First-principles data

At the DFT-r2SCAN level, Mg6S2Te3Se (space group Cm) shows a lowest q = 0 optical phonon frequency ν$_{opt}$ (minus sign if imaginary) of 38.42 cm⁻¹, an average ε$_∞$ of 4.548 and a directionally averaged long-wavelength refractive index of 2.132. At the DFT-r2SCAN level, CdHgTl2Cl2 (cadmium mercury thallium chloride) (space group #115) shows a theoretical density of 7.395 g/cc, a mean nearest-neighbour distance of 3.028 Å, a mean separation ⟨d⟩ between mercury and its 4 closest neighbors of 3.077 Å and a mean separation ⟨d⟩ between cadmium and its 4 closest neighbors of 3.077 Å. At the revTPSS level, Y2PdAg (space group P4/mmm) shows a mean atomic volume of 22.2 Å³/atom. At the DFT-PBEsol level, cubic ordered W$_{0.375}$Mo$_{0.625}$ (space group No. 229) shows a ν (Hill average) of 0.299, a longitudinal wave velocity of the polycrystalline aggregate of 5.914 km s⁻¹, an aggregate shear-wave velocity V$_S$ of 3.167 km s⁻¹ and a θ$_D$^el of 422.5 K. According to DFT-PBEsol, rhombohedral MgSn$_2$ (space group No. 155) (remark: doubtful) has a density of electronic states g(E) within roughly 0.2 eV on either side of the Fermi level of 0.478 states/eV per atom and a c-axis Drude plasma frequency of 6.625 eV. According to DFT-r2SCAN, MgMnSn (space group P4/nmm) (remark: without LO-TO splitting) has a top zone-centre optical mode of 227 cm⁻¹. According to DFT-r2SCAN, tetragonal Ca$_4$AuCu (space group No. 97) (+1% biaxial strain in the (001) plane) (remark: without LO-TO splitting) has a top zone-centre optical mode of 190 cm⁻¹. According to MACE-MPA-0 (machine-learned potential), cubic Co$_2$AlSi (space group No. 225) (+1.6% biaxial strain in the (110) plane) (remark: without LO-TO splitting) has a top zone-centre optical mode of 356 cm⁻¹.